Calculated properties

When the (110) surface of iron aluminum oxide (FeAl2O4) [I41/amd] (outermost layer a half layer of Fe, subsurface 2 O) is calculated with r²SCAN+U, the moment within spheres of topmost atoms (Fe) is 3.23 μB. We ran DFT (r2SCAN) on the (010) surface of rubidium ruthenium oxide (Rb2RuO4) [Pnma] (outermost layer O, subsurface Rb2RuO2) and found that its moment within spheres of topmost atoms (Ru) is 0.78 μB. We ran r²SCAN+U on the (010) surface of manganese gallium fluoride (MnGa2F6) [C2/c] (outermost layer 2 F, subsurface 2 F) and found that its moment within spheres of topmost atoms (Mn) is 4.14 μB. We ran r²SCAN+U on the (010) surface of MnGa2TeO8 [Cmmm] (ending in 2 O over MnGa2TeO4) and found that its moment within spheres of topmost atoms (Mn) is 2.65 μB. We ran DFT (r2SCAN) on the (001) surface of Co5Al6 [Immm] (ending in Co over CoAl2) and found that its moment within spheres of topmost atoms (Co) is 0.99 μB. When the (001) surface of copper gold fluoride (CuAuF4) [P-1] (outermost layer Au, subsurface F) is calculated with DFT (r2SCAN), the moment within spheres of topmost atoms (Au) is 0.54 μB and the moment within spheres of topmost atoms (Cu) is 0.72 μB. When the (10-12) surface of gadolinium copper oxide (GdCuO2) [P63/mmc] (outermost layer a half layer of O, subsurface a half layer of O and CuO) is calculated with DFT (r2SCAN), the moment within spheres of topmost atoms (Gd) is 6.79 μB. When the (100) surface of barium strontium manganese selenide (BaSrMnSe3) [Pnma] (outermost layer Ba, subsurface Se) is calculated with r²SCAN+rVV10, the moment within spheres of topmost atoms (Mn) is 4.17 μB.